{"compound": "Hf3Te2", "space_group": "I4/mmm", "system": "Au_{Hf} center (13-fold site), 1 in 15", "method": "rVV10", "substitution energy E_sub [eV]": 0.5}